First-principles data

Calculations on a Si$_{3}$B$_{4}$O$_{12}$(001) slab [C2] with r2SCAN+rVV10 yield a surface energy of 0.31 J/m2.

With r2SCAN+rVV10, we obtain for a Ge$_{2}$SeS(11-20) slab [R3m] a surface energy of 0.43 J/m2.

Calculations on an α-bismuth tantalate(010) slab with r²SCAN (remark: may be polar) yield a surface energy of 1.56 J/m2.

With r²SCAN, we obtain for an Au$_{2}$SbAsTe$_{2}$(110) slab [P2$_{1}$/c] a surface energy of 0.22 J/m2.

Calculations on a ReMn$_{2}$B(130) slab [Cmcm] with r²SCAN yield a surface energy of 2.88 J/m2.

Calculations on a K$_{3}$Ga$_{3}$Sn$_{12}$Ge$_{8}$(210) slab [Pm-3n] with r²SCAN yield a surface energy of 0.71 J/m2.

With r²SCAN, we obtain for a Li$_{3}$Al(211) slab [Pm-3m] a surface energy of 0.40 J/m2.

With r²SCAN, we obtain for a RuSi$_{3}$B$_{4}$C$_{3}$(01-11) slab [P3m1] a surface energy of 2.55 J/m2.

Calculations on the (110) surface of CuZn2Au3Si2Te8 [P-4] with r²SCAN yield a surface energy of 0.34 J/m2.

With r²SCAN, we obtain for a Ta$_{2}$Ni$_{3}$Si Laves phase(20-23) slab a surface energy of 2.82 J/m2.

With r²SCAN, we obtain for a Sn$_{7}$GeO$_{16}$(211) slab [Immm] a surface energy of 1.58 J/m2.

Calculations on a MgZnSiO$_{4}$(121) slab [Pnma] with r²SCAN yield a surface energy of 1.33 J/m2.